CsNiS (C2/m)
functional: r2SCAN+rVV10
Fermi-level DOS projected onto Ni 3d orbitals (per eV per Ni atom): 0.53
Fermi-level DOS projected onto S 3p orbitals (per eV per S atom): 0.25

Hf₃TaMn₈ (#1)
functional: r2SCAN meta-GGA
Fermi-level DOS projected onto Hf 5d orbitals (per eV per Hf atom): 0.63
Fermi-level DOS projected onto Ta 5d orbitals (per eV per Ta atom): 0.81
Fermi-level DOS projected onto Mn 3d orbitals (per eV per Mn atom): 0.52

TiVAl (#194)
functional: r2SCAN meta-GGA
Fermi-level DOS projected onto Ti 3d orbitals (per eV per Ti atom): 0.61
Fermi-level DOS projected onto V 3d orbitals (per eV per V atom): 0.44
Fermi-level DOS projected onto Al 3p orbitals (per eV per Al atom): 0.070

Ni₅Pd₂Pt₂ (#12)
functional: r2SCAN meta-GGA
Fermi-level DOS projected onto Ni 3d orbitals (per eV per Ni atom): 1.38
Fermi-level DOS projected onto Pd 4d orbitals (per eV per Pd atom): 0.53
Fermi-level DOS projected onto Pt 5d orbitals (per eV per Pt atom): 0.54

RuPdZnAl (#216)
functional: r2SCAN meta-GGA
Fermi-level DOS projected onto Ru 4d orbitals (per eV per Ru atom): 0.77
Fermi-level DOS projected onto Pd 4d orbitals (per eV per Pd atom): 0.16
Fermi-level DOS projected onto Zn 3d orbitals (per eV per Zn atom): 0.016
Fermi-level DOS projected onto Al 3p orbitals (per eV per Al atom): 0.14

Ta₅AlSi₂ (#140)
functional: r2SCAN meta-GGA
Fermi-level DOS projected onto Ta 5d orbitals (per eV per Ta atom): 0.28
Fermi-level DOS projected onto Al 3p orbitals (per eV per Al atom): 0.034
Fermi-level DOS projected onto Si 3p orbitals (per eV per Si atom): 0.049

Mn4As3P (Pmm2)
functional: r2SCAN meta-GGA
Fermi-level DOS projected onto Mn 3d orbitals (per eV per Mn atom): 0.45
Fermi-level DOS projected onto As 4s orbitals (per eV per As atom): 0.026
Fermi-level DOS projected onto As 4p orbitals (per eV per As atom): 0.29
Fermi-level DOS projected onto P 3p orbitals (per eV per P atom): 0.32

Ag₄Zn₈Ge (#25)
functional: r2SCAN meta-GGA
Fermi-level DOS projected onto Ag 4d orbitals (per eV per Ag atom): 0.037
Fermi-level DOS projected onto Zn 3d orbitals (per eV per Zn atom): 0.007
Fermi-level DOS projected onto Ge 4s orbitals (per eV per Ge atom): 0.029
Fermi-level DOS projected onto Ge 4p orbitals (per eV per Ge atom): 0.66

MgCu4Al8 (I4/mmm)
functional: r2SCAN meta-GGA
Fermi-level DOS projected onto Cu 3d orbitals (per eV per Cu atom): 0.068
Fermi-level DOS projected onto Al 3p orbitals (per eV per Al atom): 0.18

Ag₃MnBr₆Cl₂ (#12)
functional: r2SCAN+U+rVV10
Fermi-level DOS projected onto Ag 4d orbitals (per eV per Ag atom): 0.60
Fermi-level DOS projected onto Mn 3d orbitals (per eV per Mn atom): 0.20
Fermi-level DOS projected onto Br 4p orbitals (per eV per Br atom): 0.68
Fermi-level DOS projected onto Cl 3p orbitals (per eV per Cl atom): 0.44

NbV₄Ga (#65)
functional: r2SCAN meta-GGA
Fermi-level DOS projected onto Nb 4d orbitals (per eV per Nb atom): 0.44
Fermi-level DOS projected onto V 3d orbitals (per eV per V atom): 1.05
Fermi-level DOS projected onto Ga 4s orbitals (per eV per Ga atom): 0.043
Fermi-level DOS projected onto Ga 4p orbitals (per eV per Ga atom): 0.16

Ti₂Ni₂Zn (#127)
functional: r2SCAN meta-GGA
Fermi-level DOS projected onto Ti 3d orbitals (per eV per Ti atom): 0.94
Fermi-level DOS projected onto Ni 3d orbitals (per eV per Ni atom): 0.27
Fermi-level DOS projected onto Zn 3d orbitals (per eV per Zn atom): 0.017